DFT results

With DFT (LDA), we obtain for a neutral vacant Fe site (VFe) in tetragonal Mg2FeO4 (space group I41/amd, No. 141) (pure-element reservoirs, 28-atom supercell) (remark: doubtful: it includes the strain energy of another functional's geometry) an energy of formation of 7.99 eV.